Computed values

Titanium interstitial migration in 4H-silicon carbide (path: the lowest for long-range travel within one plane, charge +2) was studied in DFT-r2SCAN (remark: the supercell may bias an open shell's anisotropy; not checked against measurements), where its strain derivative of the migration barrier for biaxial strain in the (001) plane (tensile positive) equals 113 meV/%, its smallest signed change in migration barrier per unit tensile strain over all orientations, uniaxial stress along [100] equals 10 meV/% and its upper limit over orientations of the slope of hopping barrier versus tensile strain, uniaxial loading along [100] equals 94 meV/%.
The etch step *NbOF2 + *F → NbOF3(g) (the Nb is an adatom, and takes F from the terrace) on (110) surface of niobium carrying 7.3 F per nm² on the terrace (1.23 nm² cell) was studied in r²SCAN+rVV10, where its atomic charge of the reacting F atom at the transition state from Bader analysis equals -0.79 e.
Within r²SCAN+rVV10//rev-vdW-DF2, CHNH(ads) → HCN(ads) + H(ads) on CoSi(100) with mixed Co/Si termination (remark: the same calculation in rev-vdW-DF2 missed its lab check; the slab's lower magnetic state isn't used) is found to have an E_a from the adsorbed reactant of 1.62 eV.
Within DFT-r2SCAN, an O atom (neighbours Ga at 1.83 Å (which has 4 O), Zn at 2.02 Å (4 O), In at 2.11 Å (5 O); 2.98 Å from the defect) at interstitial H (charge -1; as H on metal; nearest metals Ga at 1.5 Å, Ga at 2.5 Å, Zn at 2.8 Å, Ga at 3.3 Å and Ga at 3.4 Å) in amorphous InGaZnO4 of low density (5.53 g/cm³) (remark: not checked against measurements; a learned potential made the glass; usually not the lowest form at this charge; includes a lasting rearrangement of the glass; without the cell's charged background, about 0.2 eV higher per unit of positive charge; with the core hole its sign may differ) is found to have an O 1s binding energy shift without final-state effects, relative to the O average in the defect-free film of 0.09 eV and an initial-state chemical shift of the O 1s XPS binding energy from the same atom's defect-free value of -0.18 eV.
Within scalar-relativistic r²SCAN, the isolated neutral Ca–Ba diatomic system (lowest electronic state found, the interaction energy over the bare nuclei's repulsion) (remark: not checked against measurements) is found to have a screening function at an interatomic distance of 0.7 Å of 0.0274, a screening function at an interatomic distance of 0.8 Å of 0.0201, a screening function at an interatomic distance of 0.9 Å of 0.0153, a screening function at an interatomic distance of 1 Å of 0.0117, a screening function at an interatomic distance of 1.1 Å of 0.00879 and a screening function at an interatomic distance of 1.2 Å of 0.00661.
an N dangling bond (backed by two Si) with added H near the interface of SiO2 on Si3N4 (model 2) (0.9 Å into the amorphous Si3N4 from interface 2) was studied in DFT-r2SCAN (remark: one site in one model; this method missed its lab check), where its nitrogen-hydrogen bond length, charge state 0 equals 1.016 Å, its N-H stretch harmonic vibrational frequency in the 0 charge state equals 3513 cm⁻¹, its anharmonically corrected N-H stretching frequency, q = 0 equals 3368 cm⁻¹, its harmonic N-D bond-stretching wavenumber, charge state q = 0 equals 2567 cm⁻¹ and its ν_anh(N-D), charge 0 equals 2489 cm⁻¹.
wurtzite AlN with Zn on 16.7% of the cation sites and Zr on 16.7% of the cation sites ((0001) film at +1% biaxial strain, one quasi-random Al32Zn8Zr8N48 cell) was studied in DFT-PBEsol (remark: the same calculation in r2SCAN+rVV10 missed its lab check), where its ε_∞ perpendicular to c equals 5.76 and its ε_∞,∥ equals 6.01.
Within ωB97M-V//ωB97X-D3(BJ), the gas-phase dissociation MoCl4(NEt2)⁺ → MoCl4 + NEt2⁺ (rearranged) (remark: not checked against measurements; far from the other functionals; the ion is at best metastable) is found to have a dissociation energy at 0 K of -1.58 eV.
The reaction [C4H7O]* + Hf(MeCp)2Me(OMe) → Me* + [C4H7O]Hf(MeCp)2(OMe)* (Hf(MeCp)2Me(OMe) = methoxo(methyl)bis(methylcyclopentadienyl)hafnium) at a full inhibitor layer of butanal (bound by butanal → C4H7O* + ½ H2; 3.8 per nm²) on clean (0001) facet of Ru (1.57 nm² cell) was studied in optB88-vdW//r²SCAN+rVV10 (remark: not checked against measurements; an unconfirmed saddle), where its E_TS − E(separated reactants) equals 0.55 eV and its activation energy E_a referenced to the adsorbed state equals 1.57 eV.
An O atom (neighbours Zn at 2.04 Å (which has 4 O), In at 2.09 Å (5 O), Ga at 2.11 Å (5 O), In at 2.16 Å (6 O); 2.79 Å from the defect) at interstitial H (charge -1; as H on metal; nearest metals In at 1.9 Å, In at 2.1 Å, In at 2.9 Å, In at 3.0 Å and Zn at 3.4 Å) in a-In–Ga–Zn–O with cation ratio In:Ga:Zn = 4:1:1 was studied in DFT-r2SCAN (remark: such values missed their lab check; a learned potential made the glass; usually not the lowest form at this charge), where its ¹⁷O quadrupole coupling constant (C_Q) equals -1.83 MHz and its quadrupole asymmetry parameter η equals 0.62.
the gas-phase dissociative electron attachment e⁻ + SiMe2(nBu) → SiMe2⁻ + nBu was studied in CCSD(T)//ωB97X-D3(BJ) (remark: not checked against measurements), where its thermochemical onset at 0 K equals 2.08 eV.
Within transition-state theory on r²SCAN+rVV10, dichlorobis(cyclopentadienyl)hafnium adsorbed on a full inhibitor layer of (dimethylamino)trimethylsilane (bound by SiMe3(NMe2) + H* → SiC3H9* + C2H7N; 2.5 per nm²), less one molecule per cell, on a-HfO2 (6.7 OH/nm²) (1.19 nm² cell) (remark: not checked against measurements; one patch of a glass that a learned potential made; with estimated vibrations) is found to have an Arrhenius E_des for intact molecular desorption at 250 °C of 0.95 eV, a base-10 logarithm of the Arrhenius A factor for non-dissociative desorption in s⁻¹ at 250 °C of 17.6, a log10 of the molecular desorption rate constant in s⁻¹ at 150 °C of 6.3, a log10 of the molecular desorption rate constant in s⁻¹ at 250 °C of 8.5 and a log10 of the molecular desorption rate constant in s⁻¹ at 350 °C of 10.0.
Within PBEsol on HSE06 geometries, the point defect C_i in beta-silicon nitride (charge +1, spin 1/2, about C1 symmetry, nucleus: Si with 3 N at 1.71 to 1.74 Å and 1 C at 1.82 Å, 1.82 Å from the atom with the most spin) is found to have a site spin magnetisation (Voronoi-cell integration) of 0.014 electrons.
Within TASK on r²SCAN geometries, 4H-SiC (P63mc) with Bi on 6.25% of the Si sites (3.0×10²¹ cm⁻³) (periodic array of neutral dopants, site beside 4 C (quasi-cubic), at the undoped r2SCAN lattice, site symmetry 3m, no spin-orbit coupling) (remark: not checked against measurements; another form is close in energy, and other methods may prefer it; its carriers are neither clearly free nor bound) is found to have a mean energy of the Bi s level in the conduction band (above the valence band edge) of 3.36 eV, a bottom of the Bi s level in the conduction band (above the valence band edge) of 1.90 eV, a top of the Bi s level in the conduction band (above the valence band edge) of 4.22 eV, a filling of the Bi s level in the conduction band of 34 % and a share on Bi of the Bi s level in the conduction band of 34 %.
the surface step Al(Me-amd)(CH3)2(ads) → Al(Me-amd)(CH3)(ads) + CH3(ads) on the Al/Ir termination of IrAl(110) (Me-amd: N,N'-dimethylacetamidinate) was studied in r²SCAN+rVV10//rev-vdW-DF2 (remark: this method puts whole depositions too far uphill), where its ΔE_r (each adsorbed species calculated separately) equals -0.38 eV.
An O atom (bonded to 1 Ga and 2 Zn; 3.82 Å from the defect) at interstitial H (charge +1; as a hydroxyl; nearest metals Zn at 2.2 Å, Ga at 2.5 Å, Ga at 2.8 Å, Zn at 2.8 Å and In at 3.0 Å) in a-In–Ga–Zn–O with cation ratio In:Ga:Zn = 3:1:2 was studied in HSE06 on r²SCAN geometries (remark: such values missed their lab check; a learned potential made the glass), where its ¹⁷O quadrupole coupling constant (C_Q) equals 2.13 MHz.